{"compound": "BaBiO₂Cl", "space_group": "Cmcm, #63", "system": "(100) facet, 5.8 Å film", "method": "r2SCANh", "E_vac − E_VBM [eV]": 6.9}
{"compound": "VSnS₄", "space_group": "P2/m, #10", "system": "nanosheet, 2 layers", "method": "PBE+D3(BJ)", "cleavage energy [J m-2]": 0.4}
{"compound": "Na5ClBr4", "space_group": "I4/mmm", "system": "(100) surface, 4.2 Å film", "method": "DFT-PBE", "electron affinity (EA) [eV]": 2.3}
{"compound": "stannous fluoride (SnF₂)", "space_group": "Fm-3m, #225", "system": "(111) facet, 6.7 Å film", "method": "DFT-PBEsol", "surface energy per unit area [J m-2]": 0.1}
{"compound": "Si₃Ge₅", "space_group": "P-43m, #215", "system": "N substitutional on Ge (next to 4 Ge), 1 in 20", "method": "DFT-PBEsol", "substitution energy [eV]": 1.7}
{"compound": "In5AlP6", "space_group": "P-4m2", "method": "r2SCAN0", "calculated largest spacing between adjacent energy levels near the Fermi level [eV]": 2.804, "calculated energy of the lowest unoccupied state relative to the highest occupied state [eV]": 2.804}
{"compound": "sinoite (disilicon dinitride oxide)", "system": "Ga substitutional on Si, 1 in 12", "method": "PBE+D3(BJ)", "remark": "doubtful: the moment doesn't fit the electron count, so bands are partly filled on this k-mesh", "net spin magnetization integrated over the cell [μB]": 0.873, "maximum local spin moment [μB]": 0.186}
{"compound": "HfZr₃Se₇S", "space_group": "C2, #5", "method": "DFT (r2SCAN)", "mean atomic volume [A^3/atom]": 26}
{"compound": "gallium phosphide (GaP)", "space_group": "R-3m, #166", "system": "neutral antisite P on the Ga sublattice, under +0.75% of biaxial strain in the (0001) plane, 28-atom cell", "method": "PBE0@PBE", "calculated energy of the lowest unoccupied state relative to the highest occupied state [eV]": 0.916}
{"compound": "Hf₄TiSnS₁₂", "space_group": "P-1, #2", "method": "r2SCAN+rVV10", "electron effective mass m* [m0]": 0.70}
{"compound": "Ag₂ClBr", "space_group": "R-3m, #166", "system": "neutral Ag self-interstitial, under -1.5% of biaxial strain in the (0001) plane ({111} on the underlying cubic axes), 28-atom cell, from the pure elements", "method": "DFT-PBEsol", "remark": "doubtful: it includes the strain energy of another functional's geometry", "defect formation enthalpy ΔHf [eV]": 1.3}
{"compound": "LiAgF2", "space_group": "Pmn21", "system": "(100) surface, 9.4 Å film", "method": "DFT-PBE", "calculated Eg^dir [eV]": 1.673}
{"compound": "InGa₂Sb₃", "space_group": "P3m1, #156", "system": "S substitutional on Sb (next to 3 Ga and 1 In), 1 in 12", "method": "PBE+D3(BJ)", "calculated energy of the lowest unoccupied state relative to the highest occupied state [eV]": 0.000}
{"compound": "SnSSe", "space_group": "P63mc", "system": "sheet, 2 layers", "method": "HSE06@PBE", "remark": "doubtful", "E_vac − E_VBM [eV]": 6.8}
{"compound": "InGa₅Al₃Sb₃As₆", "space_group": "P31m, #157", "method": "DFT-PBEsol", "ΔHf [eV/atom]": -0.2}
{"compound": "beta-molybdenum diboride", "space_group": "R-3m, #166", "system": "(11-20) facet, 9.0 Å film", "method": "DFT-PBEsol", "density of states N(E) averaged over approximately EF ± 0.2 eV [states/eV per atom]": 0.431}
{"compound": "Al₃InO₆", "space_group": "R3, #146", "method": "SevenNet-l3i5 (machine-learned potential)", "K0 [GPa]": 201}
{"compound": "zinc silicon nitride (ZnSiN₂)", "space_group": "R-3m, #166", "system": "neutral missing N atom, 28-atom cell", "method": "AM05", "calculated largest spacing between adjacent energy levels near the Fermi level [eV]": 2.175, "calculated energy of the lowest unoccupied state relative to the highest occupied state [eV]": 0.000}
{"compound": "LuGaAl₂O₆", "space_group": "R3, #146", "method": "DFT (LDA)", "mean atomic volume [A^3/atom]": 10}
{"compound": "SnSiO4", "space_group": "Cmmm", "system": "(010) surface, 9.8 Å film", "method": "DFT (LDA)", "E_vac − E_VBM [eV]": 7.2}
{"compound": "TaNbAs2O10", "space_group": "Pm", "method": "hybrid DFT (HSE06)", "calculated largest spacing between adjacent energy levels near the Fermi level [eV]": 2.917, "calculated energy of the lowest unoccupied state relative to the highest occupied state [eV]": 2.917}
{"compound": "In₂Ga₂Se₃Te", "space_group": "P3m1, #156", "system": "neutral missing Te atom, 32-atom cell, from the pure elements", "method": "PBE+D3(BJ)", "remark": "doubtful", "defect formation enthalpy ΔHf [eV]": 1.1}
{"compound": "Si3N4", "system": "(0001) film, about 7 Å thick, with Sb for the outermost N", "method": "HSE06@PBE", "calculated bandgap energy [eV]": 2.4}
{"compound": "HfSi₂N₄", "space_group": "Pm, #6", "method": "DFT-PBEsol", "ΔHf [eV/atom]": -1.2}